Calculated properties

1. CCHC adsorbed on Ru(10-15): rev-vdW-DF2 net QTAIM charge on the adsorbate -0.91 e, work-function difference between the surface with and without the adsorbate, one adsorbate per 1.35 nm² 0.00 eV, upper end of the adsorbate's harmonic vibrational spectrum 3045 cm⁻¹
2. Ti(HCl)CpNCl adsorbed on N/Ti-terminated TiN(100): rev-vdW-DF2 (remark: some starts fell apart, so it may be short-lived) net QTAIM charge on the adsorbate -0.82 e, work-function difference between the surface with and without the adsorbate, one adsorbate per 1.07 nm² 0.18 eV, upper end of the adsorbate's harmonic vibrational spectrum 3147 cm⁻¹
3. O2 on a free-standing MoS2 monolayer, coverage 0.72 per nm², intact: r2SCAN+rVV10 net atoms-in-molecules (Bader) charge on the adsorbate -0.01 e, vacuum level shift upon adsorption -0.02 eV, size of the Hirshfeld-partitioned spin moment on the adsorbed species 1.99 μB
4. Hf(NEtMe)4 adsorbed on Si(100)-(2×1), with one H on each dimer atom, coverage 0.42 per nm², intact: r2SCAN+rVV10 net atoms-in-molecules (Bader) charge on the adsorbate -0.01 e, vacuum level shift upon adsorption -0.13 eV
5. Mo(N(CH3)2)2 adsorbed on the Si-terminated Mo5Si3(110) surface: rev-vdW-DF2 net QTAIM charge on the adsorbate 0.02 e, work-function difference between the surface with and without the adsorbate, one adsorbate per 1.01 nm² -1.28 eV, upper end of the adsorbate's harmonic vibrational spectrum 3023 cm⁻¹
6. Al(CH3CH(CH2)CH3)(EtCp) adsorbed on Al/Ir-terminated IrAl(110): rev-vdW-DF2 net QTAIM charge on the adsorbate 0.29 e, work-function difference between the surface with and without the adsorbate, one adsorbate per 1.79 nm² -0.68 eV, upper end of the adsorbate's harmonic vibrational spectrum 3065 cm⁻¹
7. EtOH adsorbed on fluorinated monoclinic ZrO2(-111), with 18.0 F per nm², coverage 0.75 per nm², intact: r2SCAN+rVV10 (remark: the surface is metastable, as it has a lower form; a bond of the surface opens) net atoms-in-molecules (Bader) charge on the adsorbate 0.10 e, vacuum level shift upon adsorption -0.59 eV
8. Co(PF2)(PF3)2 on the Al/Co-terminated (110) surface of CoAl: rev-vdW-DF2 (remark: the program warned about an electronic state) net QTAIM charge on the adsorbate -1.24 e, work-function difference between the surface with and without the adsorbate, one adsorbate per 1.6 nm² 0.55 eV, upper end of the adsorbate's harmonic vibrational spectrum 844 cm⁻¹
9. atomic F adsorbate on non-crystalline HfO2 with 6.7 OH per nm², coverage 0.84 per nm²: r2SCAN+rVV10 (remark: one small patch, and a learned potential made the glass) net atoms-in-molecules (Bader) charge on the adsorbate -0.76 e, vacuum level shift upon adsorption 0.62 eV, size of the Hirshfeld-partitioned spin moment on the adsorbed species 0.00 μB
10. SiMe2(NMe2)2 adsorbed on bare amorphous InGaZnO4, coverage 0.86 per nm², intact: r2SCAN+rVV10 (remark: one small patch, and a learned potential made the glass) net atoms-in-molecules (Bader) charge on the adsorbate 0.21 e, vacuum level shift upon adsorption -1.91 eV
11. Ta(HCl)NCl_ad on N-term. ε-TaN(10-11): rev-vdW-DF2 (remark: some starts fell apart, so it may be short-lived) net QTAIM charge on the adsorbate -0.24 e, work-function difference between the surface with and without the adsorbate, one adsorbate per 1.12 nm² -0.88 eV, upper end of the adsorbate's harmonic vibrational spectrum 2590 cm⁻¹
12. GaEt3 adsorbed on bare wurtzite ZnO(10-10), coverage 0.75 per nm², intact: r2SCAN+rVV10 net atoms-in-molecules (Bader) charge on the adsorbate 0.16 e, vacuum level shift upon adsorption -0.52 eV